First-principles data

gas-phase dissociative ionization e⁻ + SnH3(SMe) → SnH3 + SMe⁺ (rearranged) + 2 e⁻; CCSD(T)//ωB97X-D3(BJ) (remark: not checked against measurements); Eth (thermochemical, 0 K): 10.79 eV
gas-phase dissociative ionization e⁻ + PtCpMe3 → PtCpMe2⁺ + CH3 + 2 e⁻; r2SCAN-D4//ωB97X-D3(BJ) (remark: not checked against measurements); Eth (thermochemical, 0 K): 8.95 eV
reaction Fe(CO)3(PF3)(g) + e⁻ → Fe(CO)2(PF3)⁻(g) + CO(g); PBE0-D3(BJ)//ωB97X-D3(BJ) (remark: not checked against measurements; the double hybrid and the other functionals disagree; a ground state's spin is unsure); Eth (thermochemical, 0 K): -0.19 eV
the gas-phase dissociative ionization e⁻ + CoFCl(tmeda) → CoFCl⁺ + tmeda + 2 e⁻, tmeda: tetramethylethylenediamine; r2SCAN-D4//ωB97X-D3(BJ) (remark: not checked against measurements); Eth (thermochemical, 0 K): 12.41 eV
gas-phase dissociative electron attachment e⁻ + CrO2Et2 → CrO2Et⁻ (rearranged) + C2H5; PBE0-D3(BJ)//ωB97X-D3(BJ) (remark: not checked against measurements; the double hybrid and the other functionals disagree); Eth (thermochemical, 0 K): -0.62 eV
DD process e⁻ + Pt(CO)3(NC5H5) → Pt(CO)3⁻ + NC5H5⁺ + e⁻ in the gas phase, py: pyridine; r2SCAN-D4//ωB97X-D3(BJ) (remark: not checked against measurements); Eth (thermochemical, 0 K): 7.63 eV
gas-phase dissociative ionization e⁻ + PtCpMe3 → PtMe3⁺ + Cp + 2 e⁻; ωB97M-V//ωB97X-D3(BJ) (remark: not checked against measurements); Eth (thermochemical, 0 K): 9.83 eV
gas-phase dissociative ionization e⁻ + Co(acac)(C4H6) → Co(acac) + 1,3-C4H6⁺ + 2 e⁻, acac: acetylacetonato, ligand: butadiene; B2GP-PLYP-D3(BJ)//ωB97X-D3(BJ) (remark: not checked against measurements; spin-contaminated; an electronic state is unsure); Eth (thermochemical, 0 K): 10.86 eV
SeH⁺ + hmds + 2 e⁻ channel of gas-phase electron-impact ionization of SeH(hmds), hmds: bis(trimethylsilyl)amido; r2SCAN-D4//ωB97X-D3(BJ) (remark: not checked against measurements); Eth (thermochemical, 0 K): 12.16 eV
gas-phase dissociative ionization e⁻ + V(SiMe3)Cl3 → V(SiMe3)Cl2⁺ (rearranged) + Cl + 2 e⁻; ωB97M-V//ωB97X-D3(BJ) (remark: not checked against measurements); Eth (thermochemical, 0 K): 9.78 eV
gas-phase dissociative electron attachment e⁻ + SeH(NHtBu) → Se(NHtBu)⁻ + H; PBE0-D3(BJ)//ωB97X-D3(BJ) (remark: not checked against measurements); Eth (thermochemical, 0 K): 1.35 eV
gas-phase ion-pair formation e⁻ + Mo(allyl)(CO)2 → Mo(CO)2⁺ + allyl⁻ + e⁻; CCSD(T)//ωB97X-D3(BJ) (remark: not checked against measurements; some of this molecule's thresholds have a large triples correction; a ground state's spin is unsure); Eth (thermochemical, 0 K): 9.42 eV